DFT results

crystal, symmetry, system, theory, remark, result, experiment
Ti₂CrN₃, "Immm, orthorhombic", -, r2SCAN meta-GGA, -, "near-Fermi-level density of states (DOS, window half-width ≈ 0.4 eV) 0.343 states/eV per atom; spin polarisation of the electronic states near the Fermi level -14.75 %; largest atomic spin magnetic moment 2.139 μB", -
wolframite InTaO4, P2/c, "(010) surface, 11.6 Å film", PW91, -, VBM depth below vacuum 7.01 eV, -
HfSiC₂, "R3m, rhombohedral", "(112̄0) surface, film 8.2 angstroms in thickness", DFT (PBEsol), -, mean distance to the closest neighbouring atom 1.932 Å; z_max − z_min of the slab's atomic positions 6.918 Å; smallest interatomic separation 1.813 Å, -
Sb4SeTe5, C2/m, "(010) surface, 4.2 Å film", DFT (PBEsol), -, EA 3.71 eV, -
Si2CGe, R3m, "(11-20) surface, 7.0 Å film", PBE+D3(BJ), -, "near-Fermi-level density of states (DOS, window half-width ≈ 0.2 eV) 0.206 states/eV per atom", -
BiSbSe₃, "R3m, rhombohedral", "2D sheet, 3 layers thick", PBEsol+D3(BJ), doubtful, VBM depth below vacuum 5.34 eV, -
tantalum pentoxide, "Cmmm, orthorhombic", "point defect Ti_Ta, 1/8 substitution", HSE06 hybrid DFT, -, theoretical maximum gap around the Fermi energy 3.257 eV; theoretical highest occupied to lowest unoccupied eigenvalue gap 0.000 eV, undoped Ta2O5 (phase not stated): band gap = 3.9 eV
CdMgZn2O4, Amm2, -, DFT (PBE), -, electron effective mass m* 0.19 m_0, -
Ta₂NbC₃, "P3̄m1, trigonal", "neutral point defect Vac_C (next to 3 Nb and 3 Ta), pure-element reservoirs, 24-atom supercell", PET-OMAD-S (machine-learned potential), -, formation energy 0.25 eV, -
TaTe4, P4/mcc, "(110) surface, 14.1 Å film", DFT (PBE), -, mean distance to the closest neighbouring atom 2.853 Å; z_max − z_min of the slab's atomic positions 13.43 Å; smallest interatomic separation 2.768 Å, -
Y₅Ir₃, "P4/ncc, tetragonal", "point defect Zr_Y (10-fold site), 1/20 substitution", r2SCAN meta-GGA, -, ΔE_sub -0.09 eV, -
CZTSe, "I4̄2m, tetragonal", "vanadium-for-Sn substitution, 1/4 substitution", DFT (PBE), -, a 5.739 Å; unit-cell parameter c 11.42 Å; mean dopant–neighbour distance over the 4 closest atoms 2.404 Å; relative change in mean atomic volume -2.097 %, -
AuAg, "R3̄m, rhombohedral", -, DFT (PBEsol), -, average volume per atom 16.8 Å^3/atom, -
Zr₂N, "P4₂/mnm, tetragonal", -, r2SCAN meta-GGA, -, a 5.416 Å; unit-cell parameter c 3.304 Å, -
niobium phosphide, "I4₁md, tetragonal", -, r2SCAN meta-GGA, doubtful, theoretical highest occupied to lowest unoccupied eigenvalue gap 0.098 eV, -
SiGeO₄, "Cmmm, orthorhombic", "(0 1 0) surface, film 6.2 angstroms in thickness", HSE06@PBE, -, VBM depth below vacuum 9.35 eV, -
Hf2CN, P-3m1, -, r2SCAN+SOC, -, "near-Fermi-level density of states (DOS, window half-width ≈ 0.4 eV) 0.274 states/eV per atom", -
GdAgS₂, "R3m, rhombohedral", -, DFT (PBE), -, magnetization M 1.75 μ_B/atom, -
titanium nitride, -, -, DFT (PBEsol), -, "near-Fermi-level density of states (DOS, window half-width ≈ 0.2 eV) 0.419 states/eV per atom; mean magnitude of the group velocity on the Fermi surface 7.123 10⁵ m/s", -
magnesium oxide, -, "(110)-oriented slab, thickness ≈ 8 Å, Ni substituted for the outermost Mg", DFT-LDA, -, work function Φ 5.41 eV, -
theta-alumina, -, "(1 0 0) surface, film 5.8 angstroms in thickness", PBEsol+D3(BJ), -, EA 2.97 eV, Al2O3 (phase not stated): electron affinity = 1 eV
hafnium oxide, -, "(100)-oriented slab, ~10 Å thick", DFT (PBE), -, theoretical min. direct gap 4.285 eV, -
Hf2GeSiO8, I-4, -, MACE-MPA-0 (machine-learned potential), -, bulk modulus 223 GPa, -
PtNiGe₂, "Pmn2₁, orthorhombic", "(1 0 0) surface, film 5.3 angstroms in thickness", DFT-LDA, -, work function Φ 4.84 eV, -